DFT results

Calculations on La3Co (Immm) with r²SCAN+rVV10 yield an energy of formation of 0.1 eV/atom.
Calculations on rhombohedral Sr$_{2}$GaN$_{2}$I (R$\bar{3}$m, No. 166) with r²SCAN+rVV10 yield an energy of formation of -1.0 eV/atom.
With DFT (r2SCAN), we obtain for tetragonal KAg$_{2}$SbS$_{4}$ (I$\bar{4}$2m, No. 121) an energy of formation of -0.5 eV/atom.
Calculations on monoclinic Ac$_{2}$MgSnO$_{6}$ (P2$_{1}$/c, No. 14) with DFT (r2SCAN) yield an energy of formation of -3.1 eV/atom.
Calculations on monoclinic K$_{2}$Ti$_{2}$O$_{5}$ (C2/m, No. 12) with DFT (r2SCAN) yield an energy of formation of -2.9 eV/atom.
With DFT (r2SCAN), we obtain for orthorhombic Zn$_{2}$PCl (Pna2$_{1}$, No. 33) an energy of formation of -0.7 eV/atom.
Calculations on Ho2CdSb4 (P-4m2) with r²SCAN+rVV10 yield an energy of formation of -0.7 eV/atom.
With DFT (r2SCAN), we obtain for NaRa (Pm-3m) an energy of formation of 0.0 eV/atom.
With DFT (r2SCAN), we obtain for orthorhombic Rb$_{2}$Ni$_{3}$Se$_{4}$ (Fmmm, No. 69) an energy of formation of -0.8 eV/atom.
With DFT (r2SCAN), we obtain for rhombohedral TiTaN$_{3}$ (R3c, No. 161) an energy of formation of -1.3 eV/atom.
Calculations on tetragonal Mg$_{2}$Rh$_{4}$TlPb (P4/mmm, No. 123) with DFT (r2SCAN) yield an energy of formation of -0.3 eV/atom.
With DFT (r2SCAN), we obtain for LuAg2 (I4/mmm) an energy of formation of -0.3 eV/atom.
Calculations on rhombohedral Sr$_{3}$Cu$_{3}$Zn (R3m, No. 160) with DFT (r2SCAN) yield an energy of formation of -0.1 eV/atom.
With r²SCAN+rVV10, we obtain for hexagonal KZnBi (P6$_{3}$/mmc, No. 194) an energy of formation of -0.4 eV/atom.
Calculations on rhombohedral SrBi$_{2}$Te$_{4}$ (R$\bar{3}$m, No. 166) with DFT (LDA) yield an energy of formation of -0.6 eV/atom.
With DFT (r2SCAN), we obtain for Rb3Lu2(PO4)3 (C2/c) an energy of formation of -2.9 eV/atom.